DFT results

wurtzite AlN co-doped with Zn (8.33% of cation sites) and Zr (8.33% of cation sites), (0001) film biaxially strained by +2%, one Al40Zn4Zr4N48 SQS, P reversal in 48 f.u., lowest path found, path unconstrained / r²SCAN+rVV10 (remark: not checked against measurements) / switching barrier: 74.4 meV per formula unit
Sr/Mo co-substituted Pca2₁ HfO2 (Sr on 6.25% of cation sites, Mo on 6.25% of cation sites), stress-free, one Hf28Sr2Mo2O64 SQS, homogeneous ferroelectric reversal along the tetragonal-mediated path / HSE06 on r²SCAN+rVV10 geometries (remark: not checked against measurements) / switching barrier: 12.6 meV per formula unit
wurtzite GaN co-doped with Be (16.7% of cation sites) and Hf (16.7% of cation sites), σ = 0, Ga32Be8Hf8N48 SQS (one configuration), homogeneous P reversal, wurtzite → h-BN-like → inverted wurtzite / DFT-PBEsol (remark: not checked against measurements) / switching barrier: 278.8 meV per formula unit / energy of the reversed state relative to the start, with the dopants left in place: -0.6 meV per formula unit / spontaneous polarization (half the charge switched along c): 124.8 μC/cm²
polar orthorhombic (Pca21) Hf0.5Zr0.5O2 with Tb on 6.25% of the cation sites and compensating vacancies on 1.56% of the O sites, stress-free, one quasi-random Hf15Zr15Tb2O63 cell, uniform polarization reversal through the tetragonal structure / DFT (LDA) (remark: not checked against measurements) / switching barrier: 40.4 meV per formula unit / energy of the reversed state relative to the start, with the dopants left in place: 17.5 meV per formula unit / spontaneous polarization (half the charge switched along c): 51.1 μC/cm²